First-principles data

Nb2WMoSi8 (Cmm2, no. 35), neutral Si vacancy (V_Si) (next to 1 Mo, 1 Nb, 5 Si and 3 W), 36-atom supercell by DFT-r2SCAN -> density of states within about 0.4 eV of the Fermi level 0.310 states/eV per atom